With r2SCAN meta-GGA, we obtain for HfZrO4 (HZO) [Cmmm] a Hf 5d orbital occupancy per atom of 1.6, a centroid of the occupied Hf 5d PDOS (E_VBM = 0) of -3.29 eV, a Zr 4d orbital occupancy per atom of 1.7, a centroid of the occupied Zr 4d PDOS (E_VBM = 0) of -3.29 eV, an O 2p orbital occupancy per atom of 4.9 and a centroid of the occupied O 2p PDOS (E_VBM = 0) of -2.28 eV.